{"formula": "orthorhombic lanthanum manganese scandium sulfide (La2MnScS5)", "sg": "Cmc2_1", "xc": "r2SCAN", "mean Bader charge (La) [e]": 1.84, "mean Bader charge (Mn) [e]": 1.14, "mean Bader charge (Sc) [e]": 1.78, "mean Bader charge (S) [e]": -1.32}
{"formula": "trigonal Mg-Pd-Ag compound Mg2Pd3Ag", "sg": "P-3m1", "xc": "r2SCAN", "mean Bader charge (Mg) [e]": 1.59, "mean Bader charge (Pd) [e]": -1.00, "mean Bader charge (Ag) [e]": -0.18}
{"formula": "AgZn4", "sg": "Immm", "xc": "r2SCAN", "mean Bader charge (Ag) [e]": -0.32, "mean Bader charge (Zn) [e]": 0.08}
{"formula": "hexagonal lanthanum iron telluride (La6FeTe2)", "sg": "P-62m", "xc": "r2SCAN+rVV10", "mean Bader charge (La) [e]": 0.77, "mean Bader charge (Fe) [e]": -1.55, "mean Bader charge (Te) [e]": -1.53}
{"formula": "monoclinic gold scandium oxide (Au2ScO4)", "sg": "C2/c", "xc": "r2SCAN", "mean Bader charge (Au) [e]": 0.96, "mean Bader charge (Sc) [e]": 2.16, "mean Bader charge (O) [e]": -1.02}
{"formula": "C7H5Cl3O", "sg": "P21/c", "xc": "r2SCAN+rVV10", "mean Bader charge (C) [e]": 0.21, "mean Bader charge (H) [e]": 0.08, "mean Bader charge (O) [e]": -1.16, "mean Bader charge (Cl) [e]": -0.22}
{"formula": "orthorhombic Ba-Pd-In compound Ba4Pd3In", "sg": "Pmm2", "xc": "r2SCAN", "mean Bader charge (Ba) [e]": 1.13, "mean Bader charge (Pd) [e]": -1.24, "mean Bader charge (In) [e]": -0.80}
{"formula": "tetragonal Ba-Zn-In compound Ba4Zn3In", "sg": "I4/mmm", "xc": "r2SCAN", "mean Bader charge (Ba) [e]": 1.06, "mean Bader charge (Zn) [e]": -0.98, "mean Bader charge (In) [e]": -1.32}
{"formula": "cubic thorium ruthenium arsenide (ThRu4As12)", "sg": "Im-3", "xc": "r2SCAN", "mean Bader charge (Th) [e]": 1.98, "mean Bader charge (Ru) [e]": -0.07, "mean Bader charge (As) [e]": -0.14}
{"formula": "K3NaCr2O8", "sg": "P-3m1", "xc": "r2SCAN", "mean Bader charge (K) [e]": 0.88, "mean Bader charge (Na) [e]": 0.89, "mean Bader charge (Cr) [e]": 2.17, "mean Bader charge (O) [e]": -0.98}
{"formula": "FeCoSn2", "sg": "P2/m", "xc": "r2SCAN", "mean Bader charge (Fe) [e]": 0.08, "mean Bader charge (Co) [e]": -0.31, "mean Bader charge (Sn) [e]": 0.12}
{"formula": "orthorhombic hafnium tantalum boride (HfTaB3)", "sg": "Cmcm", "xc": "r2SCAN", "mean Bader charge (Hf) [e]": 1.71, "mean Bader charge (Ta) [e]": 1.13, "mean Bader charge (B) [e]": -0.95}